Computed values

Calculations on the reaction MoH* → Mo* + H* on Mo/Si-terminated tetragonal MoSi2(110) with harmonic transition-state theory on RPBE//rev-vdW-DF2 yield a log10 of the rate constant of the forward reaction in s⁻¹ at 200 °C of 10.0, a log10 of the rate constant of the forward reaction in s⁻¹ at 300 °C of 10.5, a log10 of the rate constant of the forward reaction in s⁻¹ at 400 °C of 10.9 and a log10(k_rev/s⁻¹) at 300 °C, per site at unit coverages of 12.8. Calculations on a surface O atom (bonded to 2 Hf, and to Si of the adsorbate; 0.5 Å below the adsorbate-free surface's top heavy atom) beside intact adsorbed Si(OEt)4 on clean m-HfO2(001) (at a coverage of 0.95/nm²) with r2SCAN ΔSCF on r2SCAN+rVV10 geometries (remark: its lab check passed, but had no case like this; the surface is metastable, as it has a lower form; partly dissociated, with a bond stretched by over 18%; at best metastable, as a reacted form is lower) yield an O 1s binding energy (referenced to the vacuum level of the adsorbate-free surface, calibrated to one measured line) of 536.38 eV, a binding energy offset of the oxygen 1s photoemission peak from the substrate's own peak of 0.33 eV, a ΔBE_initial(O 1s) vs. substrate peak of -0.16 eV and an O 1s final-state shift vs. the substrate line of 0.49 eV. With r2SCAN+rVV10, we obtain for the band of the umbrella of CH3 bonded to Si (3 modes per cell) at the reacting site after the step SiHMe3 → SiMe3* + H* on pristine Ir(111) slab (supercell cross-section 1.0 nm²) (remark: such values missed their lab check in r2SCAN+rVV10; the product may have lower forms) a lower end of the band's harmonic frequency range of 1244 1/cm and a max. harmonic freq. in the band of 1257 1/cm. With PBE0-D3(BJ) on r2SCAN+rVV10 geometries, we obtain for the reaction Si-O + HCl → Si-Cl + H-O of one molecule with one Si-O bond in non-crystalline Zn2SiO4 (one site chosen for a low-lying TS, bond length 1.61 Å, attacked Si neighbors: 4 O, leaving O neighbors: 1 Si + 2 Zn, angles to the bond: 100°, 163°) (remark: the same calculation in r2SCAN+rVV10 missed its lab check on reaction energies; a learned potential made the glass; other bonds change too; the search is unsure in glasses with a metal; the molecule splits at another bond first) an energy of reaction from the separated gas molecule and glass, negative when energetically favored of 0.81 eV. With rev-vdW-DF2 with HSE06 band edges, we obtain for interstitial iron in argutite (germanium(IV) oxide) (chemical potentials referenced to the elemental phases) (remark: a lower state may be missing; not checked against measurements) a midgap formation energy of 2.27 eV and a defect charge state q (EF at midgap) of 2 e. With r2SCAN ΔSCF on r2SCAN+rVV10 geometries, we obtain for a C atom (in C6H17HfN2O; bonded to 3 H and C; one of 2 alike) of the adsorbed product of the step O-Hf(NEtMe)3* + H2O → O-Hf(NEtMe)2(OH)* + HNEtMe (earlier: Hf(NEtMe)4 binds at O-H and loses NEtMe as HNEtMe) on amorphous InGaZnO4 with 6.9 OH groups/nm² (at a coverage of 0.86/nm²) (remark: not checked against measurements; one small patch, and a learned potential made the glass; the surface is metastable, as it has a lower form; the product may have lower forms) a BE(C 1s) − BE(C 1s of C bonded to 3 H and one C in Hf(NEtMe)4 gas) of -1.10 eV, a C 1s initial-state shift with respect to C bound to 3 H and C in the gas-phase Hf(NEtMe)4 molecule of -0.27 eV and a final-state part of the C 1s binding-energy shift vs. C bonded to 3 H and C in gas-phase Hf(NEtMe)4 of -0.83 eV. With ωB97M-V//r2SCAN+rVV10, we obtain for the reaction La(PEt3)* + PEt3(g) → La(PEt3)2* at a top La atom (originally bonded to 8 Cl) on (10-10)-oriented LaCl3 surface (1.96 nm^2 surface supercell) (remark: not checked against measurements; a state may be metastable) a reaction energy of the ligand uptake step of -0.46 eV. Calculations on gaseous IrMeF3 (name: trifluoro(methyl)iridium) with G0W0@ωB97X-D3(BJ)//ωB97X-D3(BJ) (remark: not checked against measurements; a ground state's spin is unsure) yield a binding energy of occupied level 19 counted down from the HOMO, degenerate levels counted once of 16.7 eV, a binding energy of occupied level 20 counted down from the HOMO, degenerate levels counted once of 17.1 eV, a binding energy of occupied level 21 counted down from the HOMO, degenerate levels counted once of 17.9 eV, a binding energy of occupied level 22 counted down from the HOMO, degenerate levels counted once of 18.1 eV, a binding energy of occupied level 23 counted down from the HOMO, degenerate levels counted once of 18.6 eV and a binding energy of occupied level 24 counted down from the HOMO, degenerate levels counted once of 23.5 eV. Calculations on a silicon interstitial next to substitutional bismuth in Si (elemental silicon) (charge 0, spin 1/2, about Cs symmetry, nucleus: Si with 4 Si at 2.33 to 2.41 Å, 3.22 Å from the atom with the most spin, mean of 2 alike) with hybrid DFT (HSE06) (remark: the isotropic part lacks core polarization) yield a ²⁹Si A-tensor principal component of least magnitude of -19.4 MHz, a ²⁹Si principal hyperfine coupling constant (intermediate in magnitude) of -20.8 MHz and a ²⁹Si principal hyperfine coupling constant of largest magnitude of -22.7 MHz. With r2SCAN-D4/SMD//B3LYP-D4, we obtain for the OH⁻-induced splitting of the Zr–O bond in a water-solvated zirconium silicate cluster (Zr(OSiH3)2(OH)-OSiH3) (extra explicit H2O: 3, etchant: 1 mol/L, reaction type: hydrolysis) (remark: this method missed its lab check; the vibrations don't confirm a saddle; the metal has fewer neighbors than in many solids, so may react far more easily than its film; the metal may hold too few waters; ωB97M-V's barriers on metals are below measured ones; forms with a further bridge, which can be much lower, were left out) a Gibbs free energy barrier at 25 °C (largest rise from the reactants or any preceding minimum) of 51.6 kJ/mol and a log10 of the per-bond transition state theory rate in s⁻¹ at 25 °C in 1 M etchant of 3.8. With DFT (r2SCAN), we obtain for Mg migration by the vacancy mechanism in Ti2AlC (P63/mmc) (on Al's site, paired with a vacancy of Al) (remark: not checked against measurements) a solute–vacancy binding energy (positive = attractive) of 0.01 eV. Calculations on the gas-phase addition reaction between W((CH3)3CN)2(N(CH3)2)2 and CH3OH that gives W((CH3)3CNH)((CH3)3CN)(N(CH3)2)2(CH3O) with transition-state theory with Eckart tunneling on ωB97M-V//ωB97X-D3(BJ) (remark: not checked against measurements; may be far slower at low pressure) yield a base-10 logarithm of the high-pressure-limit probability of reaction per collision at 100 °C of -10.7, a base-10 logarithm of the high-pressure-limit probability of reaction per collision at 200 °C of -9.9, a base-10 logarithm of the high-pressure-limit probability of reaction per collision at 300 °C of -9.3 and a base-10 logarithm of the high-pressure-limit probability of reaction per collision at 400 °C of -8.8. With detailed balance with unit sticking on r2SCAN+rVV10//rev-vdW-DF2, we obtain for AlHI2 on Al-terminated NiAl(100) (remark: the same calculation in rev-vdW-DF2 missed its lab check on binding energies) a log10 k_des(200 °C) in s⁻¹ of -14.9, a log10 k_des(300 °C) in s⁻¹ of -9.4 and a log10 k_des(400 °C) in s⁻¹ of -5.5. With DFT (r2SCAN), we obtain for a Ga atom (bonded to 4 O; to 5 O without the defect; 3.89 Å from the defect) at an O vacancy holding two H (charge 0; as two H on metals; the missing O was bonded to 3 Ga; nearest metals Ga at 2.0 Å, Ga at 2.1 Å, Ga at 2.5 Å, Ga at 3.4 Å and In at 3.5 Å) in amorphous In-Ga-O with In:Ga = 1:5 (remark: not checked against measurements; a learned potential made the glass; with the core hole its sign may differ) a Ga 1s binding energy shift in the initial-state approximation, relative to the Ga mean in the pristine film of 0.28 eV and a change in the atom's initial-state Ga 1s binding energy on introducing the defect of 0.11 eV. Calculations on interstitial hydrogen in Ti3SiC2 (titanium carbosilicide) (P6_3/mmc) (in equilibrium with H2 at 1 bar, compound phases excluded) with DFT (r2SCAN) (remark: not checked against measurements) yield a log10 of the hydrogen solubility (atoms per host atom) at 100 °C of -8.5, a log10 of the hydrogen solubility (atoms per host atom) at 400 °C of -6.3 and a log10 of the hydrogen solubility (atoms per host atom) at 800 °C of -5.2. With r2SCAN+rVV10, we obtain for a Pca2_1 Hf0.5Zr0.5O2(001) ferroelectric capacitor with RuAl(110) top and bottom electrodes in short circuit (8 cation planes thick, ordered alloy, CsCl-type RuAl strained to the film, abrupt single-domain model, polarization referenced to cubic fluorite, 1/2 F added per outermost cation at the top interface, P pointing toward the top interface) (remark: not checked against measurements) a top-interface CBO shift from the stoichiometric-interface value of 0.50 eV. Calculations on the reaction HfNF2* → HfF2* + N* on Hf/N-terminated HfN(100) with harmonic transition-state theory on rev-vdW-DF2 (remark: this method missed its lab check on barriers; the saddle has no imaginary mode on a rigid slab; a much lower path may exist) yield a log10 of the rate constant of the forward reaction in s⁻¹ at 200 °C of -17.3, a log10 of the rate constant of the forward reaction in s⁻¹ at 300 °C of -11.9, a log10 of the rate constant of the forward reaction in s⁻¹ at 400 °C of -8.2 and a log10(k_rev/s⁻¹) at 300 °C, per site at unit coverages of 7.6. With DFT (r2SCAN), we obtain for a hafnium-on-indium substitution next to a gallium-on-indium substitution in bixbyite diindium trioxide (Ia-3) (charge state +1, on the In site with 6 O neighbors at 2.18 Å and the In site with 6 O neighbors at 2.13–2.23 Å) (remark: such values missed their lab check, which had only other elements) an initial-state ΔBE(In 3d) vs. defect-free crystal (single atom at r = 2.7 Å from defect center) of 0.40 eV, an initial-state ΔBE(In 3d) vs. defect-free crystal (single atom at r = 3.8 Å from defect center) of 0.28 eV, an initial-state ΔBE(In 3d) vs. defect-free crystal (single atom at r = 3.9 Å from defect center) of 0.46 eV, an initial-state ΔBE(In 3d) vs. defect-free crystal (single atom at r = 4.5 Å from defect center) of 0.22 eV, an initial-state ΔBE(In 3d) vs. defect-free crystal (single atom at r = 4.7 Å from defect center) of 0.23 eV and an initial-state ΔBE(In 3d) vs. defect-free crystal (single atom at r = 5.3 Å from defect center) of 0.42 eV. With PBE0-D3(BJ)//ωB97X-D3(BJ), we obtain for the ligand-exchange pathway from SnCl4 + Ga(CH3)3 to Sn(CH3)Cl3 + Ga(CH3)2Cl in the gas phase (remark: not checked against measurements) a heat of reaction ΔH at 298 K of -84.5 kJ/mol. Calculations on the band of the rock of CH2 bonded to C and three Mo (one mode per cell) at the reacting site after the step Et* → CH2=CH2* + H* (earlier: Et is adsorbed alone) on bare Mo(110) (1.1 nm² cell) with DFT (PBEsol) (remark: not checked against measurements; the product may have lower forms) yield an infrared band strength per cell for out-of-plane polarisation of 0.2 km/mol. With RPBE, we obtain for an aluminum-site vacancy next to interstitial oxygen in Al3Nb (niobium trialuminide) (I4/mmm) (Al(2b) vacancy in the D0₂₂ phase) (remark: not checked against measurements) a relative formation energy of O (most stable site = 0) under extreme Al-rich conditions, at which a native defect forms at no energy cost of 3.55 eV, a relative formation energy of O (most stable site = 0) under extreme Nb-rich conditions, at which a native defect forms at no energy cost of 0.75 eV and a formation energy relative to the most stable O site, at the midpoint of the chemical potential range of 1.64 eV. Calculations on amorphous Ta54Ti36N10 (melt-quenched) with DFT (PBEsol) (remark: a learned potential made the glass) yield a separation of the closest pair of N atoms of 2.65 Å, a minimum N–Ti pair distance r_min of 1.97 Å, a minimum N–Ta pair distance r_min of 2.04 Å, a separation of the closest pair of Ti atoms of 2.43 Å, a minimum Ti–Ta pair distance r_min of 2.46 Å and a separation of the closest pair of Ta atoms of 2.55 Å. Calculations on an O atom (bonded to 3 Zn at 1.91 to 2.00 Å) in amorphous In-Zn oxide (In:Zn = 1:2) (defect-free, quenched sample 4) with DFT (r2SCAN) (remark: such values missed their lab check; a learned potential made the glass) yield a NQCC C_Q for ¹⁷O of 1.96 MHz and a quadrupolar asymmetry parameter ηQ of 0.43. Calculations on a Zn atom (bonded to 3 O; to 4 O without the defect; 1.82 Å from the defect) at an O vacancy (charge 0; the missing O was bonded to 4 Zn; nearest metals Zn at 1.6 Å, Zn at 1.7 Å, Zn at 1.8 Å, Zn at 1.8 Å and Ga at 3.5 Å) in amorphous In-Ga-Zn oxide (In:Ga:Zn = 1:1:4) with DFT (r2SCAN) (remark: not checked against measurements; a learned potential made the glass; with the core hole its sign may differ) yield a Zn 1s binding energy shift in the initial-state approximation, relative to the Zn mean in the pristine film of 0.96 eV and a change in the atom's initial-state Zn 1s binding energy on introducing the defect of 1.01 eV. Calculations on an H atom (of a hydroxyl; nearest O at 0.996 and 1.68 Å; its O has Ga at 2.02 Å (which has 5 O), In at 2.16 Å (5 O), In at 2.27 Å (6 O)) at an O vacancy holding two H (charge +2; as one H on metal and a hydroxyl; the missing O was bonded to 2 In, 1 Ga and 1 Zn; nearest metals Zn at 1.8 Å, Ga at 1.9 Å, In at 2.8 Å, In at 2.8 Å and In at 3.2 Å) in a-InGaZnO (In:Ga:Zn = 3:2:1) with LAK on r2SCAN geometries (remark: such values missed their lab check, which had only other elements; a learned potential made the glass) yield a NQCC C_Q for ²H of 0.196 MHz and a quadrupolar asymmetry parameter ηQ of 0.06. With harmonic transition-state theory on RPBE//rev-vdW-DF2, we obtain for CH3OH* dissociation to CH3O* + H* on CH3/Ru(0001) with 5.9 CH3 species/nm² (cell cross-section 1.02 nm^2) a log10(k_rev/s⁻¹) at 300 °C, per site at unit coverages of 4.8. Calculations on a Si atom (bonded to 4 O at 1.60 to 1.74 Å; 2.9 Å from the defect's centre; 0.3 Å into the amorphous SiO2 from the interface) at an O vacancy (charge 0; 1.3 Å into the amorphous SiO2 from the interface) in a stack of a-SiO2/(-201) β-Ga2O3 heterostructure with hybrid DFT (HSE06) (remark: one small model of the interface) yield a ground-state intrinsic atomic orbital (IAO) charge on the silicon atom of 1.81 e. Calculations on a cluster of 5 Pd atoms on a MoTe2 monolayer (lowest-energy geometry found, no chemical reaction with the support) with DFT (PBEsol) (remark: the same calculation in r2SCAN+rVV10 missed its lab check; rests on an intact structure that is metastable against reacting with the surface) yield an energy required to detach a single atom from the cluster onto the bare surface as an isolated adatom of 0.30 eV and an E_3 + E_2 − EN (adsorbed clusters, N the total number of atoms) of 0.74 eV. With rev-vdW-DF2, we obtain for SiFI(a) → SiI(a) + F(a) on CoSi2(110)-Co/Si (remark: not checked against measurements) a reaction energy relative to isolated adsorbed species, without coadsorbate interactions of -0.10 eV. Calculations on an additional boron atom in the amorphous Ru80P20 matrix (atom relaxed after insertion at the largest voids, unweighted mean over sites) with DFT (r2SCAN) (remark: a learned potential made the glass) yield an atoms-in-molecules (AIM) charge on B at the saddle of the easiest diffusion jump of 0.03 e, a Bader volume of B at the saddle point of the lowest-barrier hop of 6.9 Å^3, a magnetic moment on B at the transition state for the lowest-energy-barrier hop of 0 Bohr magnetons and a B nearest-neighbor distance in the transition state of the easiest hop of 2.02 Å. Calculations on the aqueous cleavage of the Ge-Si bond of GeH2-Si on an edge of a ten-atom cage cut from silicon and capped with H, as on a (100) face, with Si elsewhere (a cluster model of SiGe) by F⁻ (3 further explicit waters, etchant at 1 mol/L, direct path with no adduct) with ωB97M-V/SMD//B3LYP-D4 (remark: this method missed its lab check; ωB97M-V's barriers for Ge and SiGe are far above those from measured etch rates) yield a Gibbs free energy barrier at 25 °C (largest rise from the reactants or any preceding minimum) of 156.7 kJ/mol, a log10 of the per-bond transition state theory rate in s⁻¹ at 25 °C in 1 M etchant of -14.7 and a log_10 of the per-bond second-order Eyring rate constant (M⁻¹ s⁻¹) at 25 °C in the dilute limit of -14.7. Calculations on Pd(111) slab, initially bare, with F surface coverage of 30.5 atoms per square nanometre (0.79 nm^2 surface supercell) with RPBE//r2SCAN+rVV10 (remark: a rebuilt layer, which a real surface needn't reach; its electronic state is in doubt; r2SCAN+rVV10 missed its lab check on level shifts; r2SCAN+rVV10's magnetism here may be an artefact) yield a work function of 6.32 eV and a ΔΦ relative to the unmodified surface of 1.29 eV.